First-principles data

Formula & Symmetry & Theory & Result \\
\hline
AgZn2Ga8 & No. 12 & r2SCAN meta-GGA & Ag 4d orbital occupancy per atom 9.7; centre of gravity of the occupied Ag 4d states with respect to the Fermi energy -5.91 eV; Zn 3d orbital occupancy per atom 10; centre of gravity of the occupied Zn 3d states with respect to the Fermi energy -7.88 eV; Ga 4s orbital occupancy per atom 1.2; centre of gravity of the occupied Ga 4s states with respect to the Fermi energy -5.99 eV \\
TaZn3Ga3 & No. 166 & r2SCAN meta-GGA & Ga 4p orbital occupancy per atom 2.4; centre of gravity of the occupied Ga 4p states with respect to the Fermi energy -4.42 eV \\